DFT results

the Co(CO)(NO)⁺ + PH3 + 2e⁻ channel in electron ionization of gas-phase Co(CO)(NO)(PH3) was studied in ωB97M-V//ωB97X-D3(BJ) (remark: not checked against measurements; unsure, as CCSD(T) disagrees; spin-contaminated), where its 0 K thermochemical threshold energy equals 8.26 eV. Within CCSD(T)//ωB97X-D3(BJ), the gas-phase dissociative electron attachment e⁻ + SbEtCl2 → SbEtCl⁻ + Cl (remark: not checked against measurements) is found to have a 0 K thermochemical threshold energy of 1.98 eV.